Calculated properties

crystal & theory & remark & adsorption energy at the step's foot, from the free atom (negative if bound) [eV] \\
\hline
a single Bi adatom at a close-packed step of fcc Co(100) & RPBE & the same calculation in r2SCAN+rVV10 missed its lab check on metal adatoms & -3.579 \\
isolated Ta adatom at the A-type step (square microfacet) of Os(0001) & DFT (PBEsol) & the same calculation in r2SCAN+rVV10 missed its lab check on metal adatoms & -10.054 \\
a single Pt adatom at a B step (with a triangular microfacet) of Ti(0001) & RPBE & the same calculation in r2SCAN+rVV10 missed its lab check on metal adatoms & -6.831 \\
a single W adatom at a close-packed step of Ir(100) & r²SCAN+rVV10 & this method missed its lab check on metal adatoms; the adatom is metastable, as it's lower once it enters or rearranges the surface & -8.456 \\